quartz (silica) in P3221, Na_Si, with the pure elements as reservoirs; DFT-HSE06 (remark: not converged with the cell's size; not checked against measurements); formation energy in the +3 charge state with the Fermi level at the valence band maximum 6.80 eV